Simulation summary

compound & symmetry & method & result & experiment \\
\hline
SiGe & Imm2 & GFN1-xTB (tight binding) & shear modulus (Hill average) 38.78 GPa; Young's modulus (Hill average) 99.54 GPa; Poisson's ratio (Hill average) 0.283; Vickers hardness (empirical estimate) 5.857 GPa; longitudinal speed of sound in a polycrystal 5.959 km/s; transverse speed of sound in a polycrystal 3.277 km/s & - \\
Al₆NiCoRu & P3m1, trigonal & SevenNet-0 (machine-learned potential) & shear modulus (Hill average) 27.34 GPa; Young's modulus (Hill average) 76.38 GPa; elastic constant C11 149.5 GPa; elastic constant C12 106.9 GPa; elastic constant C13 108.5 GPa; elastic constant C33 165.7 GPa & - \\
hexagonal-diamond Ge & - & GFN1-xTB (tight binding) & shear modulus (Hill average) 30.99 GPa; Young's modulus (Hill average) 80.99 GPa; elastic constant C11 114.8 GPa; elastic constant C12 54.82 GPa; elastic constant C13 40.30 GPa; elastic constant C33 128.2 GPa & Ge (Fd-3m): shear modulus 56.4 GPa (treated as isotropic solid), Young's modulus 131.6 GPa (isotropic aggregate from single-crystal elastic data) \\
Cu3Au-type Ir₃Zr & - & MACE-MPA-0 (machine-learned potential) & shear modulus (Hill average) 164.0 GPa; Young's modulus (Hill average) 409.9 GPa; elastic constant C11 423.8 GPa; elastic constant C12 197.5 GPa; elastic constant C44 210.3 GPa; Poisson's ratio (Hill average) 0.250 & - \\